DFT results

Formula  Symmetry  Method  Remark  Maximum zone-center phonon frequency (no LO-TO splitting) [cm-1]
Sc4GeTe3  Cmmm  DFT (r2SCAN)  without LO-TO splitting  234
HfZr₂N₄  Cmcm  DFT (r2SCAN)  has imaginary modes; without LO-TO splitting  708